Q: What does r²SCAN+U give for NaBaPuCl$_6$ (P$\bar{3}$1c)?
A: The mean atoms-in-molecules (AIM) charge on Na is 0.89 e, the mean atoms-in-molecules (AIM) charge on Ba is 1.66 e, the mean atoms-in-molecules (AIM) charge on Pu is 2.08 e and the mean atoms-in-molecules (AIM) charge on Cl is -0.77 e.

Task: estimate the r²SCAN+rVV10 result for TlRuBr$_6$ (C2/m).
Answer: convex hull distance ΔE$_{hull}$ 38 meV atom⁻¹, E$_{coh}$ per atom 2.70 eV/atom, theoretical density 5.65 g/cm^3 and formation enthalpy with spin-orbit coupling -0.447 eV/atom